DFT results

Sn₄Si₉C (space group Cm), -1.6% uniaxial strain parallel to [001]; HISS+SOC; cell volume per atom: 21.1 A^3/atom
Ba2SrTi3O9 (space group Cm); rigid-ion Morse (force field) (remark: doubtful); cell volume per atom: 12.6 A^3/atom
GeSiO₃ (space group Pm-3m); rev-vdW-DF2+U; cell volume per atom: 9.3 A^3/atom
Ti2Co3NiSiGe3 (space group P1), -2% uniaxial strain along [100]; r2SCAN meta-GGA; cell volume per atom: 13.3 A^3/atom